DFT results

formula & space group & case & theory & result \\
\hline
NiPtCo$_2$Fe$_2$ & P-3m1 & - & r²SCAN & net magnetic moment μ 1.8 Bohr magnetons per atom \\
MgYPt2 & - & (110) film, about 7 Å thick, with In for the outermost Mg & HSE06 & electronic density of states near the Fermi level (within about 0.2 eV) 0.270 states/eV per atom \\